Calculated properties

| Formula | Case | Theory | Remark | Result |
|---|---|---|---|---|
| isolated slab with 6 metal-atom layers built from bulk ferroelectric Pca21 ZrO2 in the (001) orientation | polar c direction, ε∥ = -3% (biaxial), both faces bare, their signs taken from the polarization as cut | r²SCAN+rVV10 | not checked against measurements; the film left that phase as it relaxed, and what it became depends on the search | (E_slab − N·E_bulk)/(2A), with E_bulk at the same strain as the slab 1.553 J/m^2; energy above the unstrained bulk P21/c phase 534.2 meV per cation; difference in vacuum energy level, positively poled face minus negatively poled face 0.00 eV |
| a free-standing (001) film of 6 cation layers cut from polar orthorhombic (Pca21) Hf0.5Zr0.5O2 | polar axis c, Hf and Zr in alternate planes, with 2 × (O replaced by 2 F) on each face per 26 Å² cell, faces named by its polarization as cut | LDA on r²SCAN+rVV10 geometries | not checked against measurements; the film left that phase as it relaxed, and what it became depends on the search | surface excess energy per unit area, averaged over the top and bottom surfaces and referenced to the crystal and free HF and H2O at 0 K -1.586 J/m^2; excess energy over the bulk monoclinic (P21/c) polymorph and free HF and H2O molecules at 0 K -392.4 meV per cation; difference in vacuum energy level, positively poled face minus negatively poled face 0.00 eV |
| isolated slab with 6 metal-atom layers built from bulk ferroelectric Pca21 HfO2 in the (011) orientation | polar axis along c, clean surfaces | r²SCAN on r²SCAN+rVV10 geometries | not checked against measurements; includes the effect of the field from its faces' net charge; it may have no barrier to the lower form; only metastable | surface excess energy per unit area relative to the parent crystal, averaged over both sides 1.962 J/m^2; energy above the bulk monoclinic (P21/c) polymorph 819.5 meV per cation |